Simulation summary

Within LDA, Rh2ZrHf3 (space group P4/mmm) is found to have a density of states within about 0.2 eV of the Fermi level of 0.804 states/eV per atom.